{"formula": "(010) Li2ScBiS4 surface", "sg": "C2/m, #12", "case": "7.6 Å thick layer", "xc": "SCAN", "remark": "doubtful: it includes the strain energy of another functional's geometry", "surface energy σ [J m-2]": 0.58}
{"formula": "(10-11) Al3Ni2 surface", "sg": "R-3m, #166", "case": "9.5 Å thick layer", "xc": "PET-OMat-S (machine-learned potential)", "surface energy σ [J m-2]": 1.36}
{"formula": "(100) IrPtGe2 surface", "sg": "Pmn2_1, #31", "case": "5.5 Å thick layer", "xc": "SCAN", "remark": "doubtful: it includes the strain energy of another functional's geometry", "surface energy σ [J m-2]": 1.73}
{"formula": "LiSbS2", "sg": "C2/c", "case": "(001) surface, 5.5 Å film", "xc": "PET-OMat-S (machine-learned potential)", "surface energy σ [J m-2]": 0.13}
{"formula": "α-Ti", "sg": "P63/mmc", "case": "(11-20) surface, 7.3 Å film", "xc": "GGA-PBEsol", "remark": "doubtful: it includes the strain energy of another functional's geometry", "surface energy σ [J m-2]": 2.24, "expt.": "Ti (P63/mmc): mean surface energy 1.7 J/m²"}
{"formula": "(110) VTaC2 surface", "sg": "P4/mmm, #123", "case": "6.5 Å thick layer", "xc": "SevenNet-0 (machine-learned potential)", "surface energy σ [J m-2]": 1.49}
{"formula": "(10-10) MoN surface", "sg": "P6_3/mmc, #194", "case": "4.9 Å thick layer", "xc": "PET-OMAD-S (machine-learned potential)", "surface energy σ [J m-2]": 1.74}
{"formula": "(001) Pb3S2Se surface", "sg": "Immm, #71", "case": "6.3 Å thick layer", "xc": "GGA-PBE", "remark": "doubtful: it includes the strain energy of another functional's geometry", "surface energy σ [J m-2]": 0.56}
{"formula": "(10-10) wurtzite ZnSe surface", "sg": "P6_3mc, #186", "case": "14.0 Å thick layer", "xc": "CHGNet 0.3.0 (machine-learned potential)", "surface energy σ [J m-2]": 0.28, "expt.": "ZnSe (F-43m): surface energy 0.6 J/m² ((110) face, fracture energy, fracture experiments)"}
{"formula": "Ga2AlAsSb2", "sg": "P3m1", "case": "(11-20) surface, 4.3 Å film", "xc": "vdW-DF-cx", "remark": "doubtful: it includes the strain energy of another functional's geometry", "surface energy σ [J m-2]": 0.56}
{"formula": "(001) KCl surface", "case": "9.4 Å thick layer", "xc": "PBE+D3(BJ)", "remark": "doubtful: it includes the strain energy of another functional's geometry", "surface energy σ [J m-2]": 0.22, "expt.": "surface energy 0.11 J/m² (single crystal, (001) face, 298 K, in air, cleavage)"}
{"formula": "K3SbS4", "sg": "I-43m", "case": "(001) surface, 19.2 Å film", "xc": "GGA-PBEsol", "surface energy σ [J m-2]": 0.25}